DFT results

amorphous silicon nitride with 20 at.% incorporated H (SiN:H, simulated as Si44N62H26), reaction Si-H + H2 → Si-H + H2 of one molecule with one Si-H bond, attack at Si bearing 1 H and 3 N, leaving H attached to 1 Si, one 1.48 Å bond chosen as representative by r2SCAN+rVV10 (remark: this method missed its lab check on reaction energies; the glass is a bond-switching model; an exchange, so it measures only a rearrangement of the glass) => Δ_rG at 25 °C and gas partial pressures of 1 bar each, with the by-product released as a gas 0.00 eV, Δ_rG at 400 °C and gas partial pressures of 1 bar each, with the by-product released as a gas 0.00 eV, Δ_rG at 900 °C and gas partial pressures of 1 bar each, with the by-product released as a gas 0.00 eV
monoclinic ZrO2, Os_Zr center, total magnetic moment 0 μB for q = -2 and 1 μB for q = -3, metastable configuration at q = -2 by HISS (remark: a lower electronic state was found; one charge is never the lowest (negative U); one vibration describes it poorly; the host also self-traps holes; such values missed their lab check) => emission FWHM at 0 K for hole capture in charge state -3 0.39 eV